1. monoclinic HfO<sub>2</sub> (P2<sub>1</sub>/c, monoclinic), Ti–C defect pair (Ti<sub>Hf</sub>–C<sub>O</sub>), charge +1, spin 1/2, on the O site with 3 Hf at a mean 2.08 Å, about C1 symmetry, nucleus: Hf with 7 O at 2.02 to 2.34 Å, 3.12 Å from the atom with the most spin: DD-PBE0 on HSE06 geometries (remark: hardly checked against measurements for such a metal; this charge is never the stable one; the isotropic part lacks core polarization) isotropic hyperfine coupling constant of ¹⁷⁷Hf 17.9 MHz, dipolar ¹⁷⁷Hf hyperfine coupling constant T (A∥ = a<sub>iso</sub> + 2T) 2.17 MHz